{"compound": "V12FeCoNi2", "space_group": "Fm-3", "method": "PET-OMat-S (machine-learned potential)", "formation energy [eV per atom]": -0.17}
{"compound": "rhombohedral AlGa2In2P5(11-20)", "space_group": "R3m", "system": "film thickness 7.9 Å", "method": "r²SCAN", "calculated smallest direct gap [eV]": 1.939}
{"compound": "monoclinic LaO3Y(0 0 1)", "space_group": "C2/m", "system": "film thickness 22.9 Å", "method": "vdW-DF-C09", "ionization potential [eV]": 4.95}
{"compound": "rhombohedral Li2O6SbTa", "space_group": "R3", "system": "Ti incorporated on the Ta sublattice, sublattice concentration 1/4", "method": "r²SCAN", "lattice constant a [Å]": 5.110, "lattice constant c [Å]": 13.70, "mean distance from the doped site to its 6 nearest neighbours [Å]": 1.977, "change in volume per atom [%]": -0.503}
{"compound": "Hf3Sn4Te16Zr", "system": "isolated sheet", "method": "r²SCAN", "remark": "doubtful: it includes the strain energy of another functional's geometry", "formation energy [eV per atom]": -0.50}
{"compound": "WMoO6", "space_group": "Amm2", "system": "neutral F interstitial, 32-atom cell", "method": "rev-vdW-DF2", "net spin moment of the cell [μB]": 1, "largest spin moment on one atom [μB]": 0.375}
{"compound": "corundum-type O3Ti2(0001)", "system": "film thickness 4.6 Å", "method": "PBEsol", "mean distance to the nearest neighbour [Å]": 1.866, "distance between the film's outermost nuclei [Å]": 2.736, "shortest distance between two atoms [Å]": 1.830}
{"compound": "hexagonal ordered NiP0.5As0.5(11-20)", "space_group": "P-6m2", "system": "film thickness 5.2 Å", "method": "PBEsol", "density of states within about 0.2 eV of the Fermi level [states/eV per atom]": 0.414}
{"compound": "orthorhombic MgN2Si", "system": "Ag incorporated on the Mg sublattice, sublattice concentration 1/8", "method": "PBEsol", "lattice constant a [Å]": 5.265, "lattice constant b [Å]": 6.529, "lattice constant c [Å]": 5.016, "mean distance from the doped site to its 4 nearest neighbours [Å]": 2.234, "change in volume per atom [%]": 1.134}
{"compound": "rhombohedral AgI6LiRe", "space_group": "R3", "method": "LDA", "remark": "doubtful: it includes the strain energy of another functional's geometry", "formation energy [eV per atom]": -0.57}
{"compound": "GeTiO3", "space_group": "R-3", "method": "MACE-MPA-0 (machine-learned potential)", "volume [Å³ per atom]": 14.7}
{"compound": "NbS4W", "system": "isolated sheet", "method": "LDA", "lattice constant a [Å]": 3.209, "lattice constant b [Å]": 5.573, "height between the outermost atoms [Å]": 3.106}
{"compound": "orthorhombic C5Nb2Si3", "space_group": "Imm2", "method": "r2SCAN+D3(BJ)-ATM", "density of states within about 0.4 eV of the Fermi level [states/eV per atom]": 0.475}
{"compound": "SrSi2", "space_group": "P-3m1", "system": "(11-20) surface, 9.9 Å film", "method": "PBE", "work function [eV]": 3.49}
{"compound": "tetragonal C2Sr(1 1 0)", "space_group": "I4/mmm", "system": "film thickness 8.7 Å", "method": "PET-MAD-S 1.6 (machine-learned potential)", "surface energy [J/m²]": 0.41}
{"compound": "Bi2O2Se", "space_group": "I4/mmm", "system": "(101) surface, 3.7 Å film", "method": "PBEsol", "ionization potential [eV]": 5.15, "experiment": "Bi2O2Se (I4/mmm): ionisation energy = 5.1 eV (n-type, valence band level)"}
{"compound": "rhombohedral BiSSbTe2", "space_group": "R3m", "method": "PBE+D3(BJ)", "remark": "without LO-TO splitting", "highest zone-center phonon frequency [cm⁻¹]": 205}
{"compound": "hexagonal NZr(10-10)", "space_group": "P63/mmc", "system": "film thickness 5.5 Å", "method": "LDA", "remark": "doubtful: it includes the strain energy of another functional's geometry", "surface energy [J/m²]": 2.44}
{"compound": "rock-salt CdS(0 0 1)", "system": "film thickness 16.2 Å", "method": "LDA", "mean distance to the nearest neighbour [Å]": 2.635, "distance between the film's outermost nuclei [Å]": 13.45, "shortest distance between two atoms [Å]": 2.585}
{"compound": "hexagonal-diamond Ge(11-20)", "system": "film thickness: 8.0 Å, termination: H", "method": "HSE06", "calculated band gap [eV]": 2.05}
{"compound": "trigonal ordered Hg0.5Zn0.5Se", "space_group": "P3m1", "method": "PET-MAD-S 1.6 (machine-learned potential)", "formation energy [eV per atom]": -0.53}
{"compound": "orthorhombic HfO10Y4Zr", "space_group": "Amm2", "system": "Sc incorporated on the Y sublattice (site 1 of 2), sublattice concentration 1/8", "method": "HSE06", "calculated widest gap near the Fermi level [eV]": 5.889, "calculated gap between filled and empty levels [eV]": 5.889}
{"compound": "As4S3Se3", "space_group": "Cm", "system": "sheet, 1 layer", "method": "PBEsol+D3(BJ)", "remark": "doubtful", "electron affinity [eV]": 4.36}
{"compound": "tetragonal BaTe3(1 0 0)", "space_group": "P-421m", "system": "film thickness 7.9 Å", "method": "HSE06", "calculated band gap [eV]": 1.73}